{"formula": "TiPt2Al4", "sg": "R-3m", "xc": "WC", "magnetization M [μ_B/atom]": 0.10}
{"formula": "Cs2NaVClF5", "sg": "I4mm", "xc": "GGA-PBEsol", "magnetization M [μ_B/atom]": 0.20}
{"formula": "Y2Ni3MnGe4", "sg": "P-4m2", "xc": "MS-PBEl", "magnetization M [μ_B/atom]": 0.32}
{"formula": "CoPt2Ni5", "sg": "I4/mmm", "xc": "r²SCAN", "magnetization M [μ_B/atom]": 0.76}